First-principles data

* Hf4RuRh3 (space group I4/mmm), (100) surface, 6.8 Å film: PET-MAD-S 1.6 (machine-learned potential) surface energy 1.91 J/m²